crystal & symmetry & system & method & result & expt. \\
\hline
orthorhombic MgNbSc2 & #25 & external pressure of 8 GPa & MACE-MPA-0 (machine-learned potential) & average volume per atom 20 Å³ per atom & - \\
tetragonal MnCoPt3Pd3 & #115 & uniaxial ε_[001] = -3.6%, ε⊥ = 0 & DFT-PBEsol & magnetic moment 0.9 Bohr magnetons per atom & - \\
cubic lead titanium oxide & - & starting from the Pm-3m structure & DFT-PBEsol & softest optical mode frequency at q = 0 (negative if unstable) -149.4 cm⁻¹; mean high-frequency relative permittivity 8.640; directionally averaged long-wavelength refractive index 2.939; refractive index difference ne − no 0.000 & PbTiO3 (P4mm): electronic permittivity 6.25; PbTiO3 (tetragonal, P4mm): refractive index 2.75 (at 589 nm) \\
Ir7Ni & C2/m & - & PET-OMat-S (machine-learned potential) & ΔHf 0.0 eV per atom & - \\
tetragonal ordered Cs0.5Li0.5AuCl3 & #119 & external pressure of 4.5 GPa & DFT (r2SCAN) & average volume per atom 25 Å³ per atom & - \\
Pr2O3 & P-3m1 & - & DFT (r2SCAN) & magnetic moment 0.8 Bohr magnetons per atom & - \\
tetragonal magnesium dichloride & #136 & biaxial ε∥ = -2%, (001) plane & HSE06@PBE & theoretical bandgap energy 6.0 eV & unstrained MgCl2 (R-3m): band gap 9.2 eV \\
hexagonal CdCePd & #189 & - & SevenNet-0 (machine-learned potential) & ΔHf -0.6 eV per atom & - \\